Simulation summary

HoFeO3 [Pnma], at 300 K | r²SCAN+U | cubic forces at classical thermal displacements percent of harmonic: 14 | four phonon percent of heat carrying phonons scattering: 10 | tunnelling percent of conductivity: 9
Ge1 In4 Sb2 Te1 [I-42m], 300 K | r²SCAN+rVV10 | cubic forces at classical thermal displacements percent of harmonic: 19 | four phonon percent of heat carrying phonons scattering: 20 | tunnelling percent of conductivity: 2
Nb3Cr3C [Fd-3m], at 300 K | r2SCAN | cubic forces at classical thermal displacements percent of harmonic: 11 | four phonon percent of heat carrying phonons scattering: 4 | tunnelling percent of conductivity: 2
Mn2PdO6 [C2/m], at 300 K | r²SCAN+U+rVV10 | cubic forces at classical thermal displacements percent of harmonic: 13 | four phonon percent of heat carrying phonons scattering: 3 | tunnelling percent of conductivity: 0.00